tetragonal TiCo2Ni [P4/mmm, tetragonal], neutral vacancy on the Ti sublattice (VTi), simulation box of 32 atoms | r2SCAN+rVV10 (remark: doubtful) | mean density of states in a window of roughly ±0.4 eV centred on EF 0.599 states/eV per atom | degree of spin polarisation around EF -82.93 % | net magnetic moment of the simulation cell (spin only) 18.02 μ_B | largest atomic spin magnetic moment 1.608 μ_B
tetragonal LaRuSn3(1 0 0) surface [I4mm, tetragonal], 4.7 Å thick film | DFT (PBEsol) | work function φ 3.95 eV
K3CrH6 [Fm-3m], (110) surface, 8.9 Å film | hybrid DFT (HSE06) | largest atomic spin magnetic moment 2.410 μ_B
monoclinic Ga3AlN3P [Pm, monoclinic], As on the N site (AsN) (site 1 of 3), 1 in every 12 substituted | PBEsol+D3 (remark: doubtful: it includes the strain energy of another functional's geometry) | energy of substitution 2.15 eV
ScZr2Au6 [C2/m], neutral Zr-on-Au antisite (next to 5 Au, 1 Sc and 4 Zr), 27-atom cell | DFT (PBEsol) | mean density of states in a window of roughly ±0.4 eV centred on EF 0.565 states/eV per atom
cubic Ti7GaN2 [Fm-3m, cubic], P on the N site (PN), 1 in every 8 substituted | r2SCAN+D3(BJ)-ATM | energy of substitution 3.83 eV
tetragonal CaFeNiSi2(1 0 0) surface [I-4m2, tetragonal], 7.7 Å thick film | DFT (r2SCAN) | work function φ 4.04 eV
tetragonal TaPdZn2(1 1 0) surface [P4/mmm, tetragonal], 8.1 Å thick film | DFT (r2SCAN) | work function φ 4.50 eV